Calculated properties

Ca3 Cl3 P1 in Pm, on the lattice of Cd3PCl3 by RS-DDH -> calculated lowest direct band-gap energy E_dir 3.626 eV